| compound | space group | case | method | A_iso(¹³C) [MHz] | b(¹³C) (where A∥ = a + 2b) [MHz] | net unpaired spin inside the atomic Voronoi polyhedron [electrons] |
|---|---|---|---|---|---|---|
| C | Fd-3m | Be on C's site, charge 0, spin 1, about Cs symmetry, nucleus: C with 3 C at 1.49 to 1.52 Å and 1 Be at 1.64 Å, 2.74 Å from the atom with the most spin | PBEsol on HSE06 geometries | 10.8 | 7.71 | 0.129 |